DFT results

LaBrCl2 (P21/m, monoclinic) by r2SCAN+rVV10 → frequency of the lowest-lying optical mode 80 cm^-1, phonon ω_max 256 cm^-1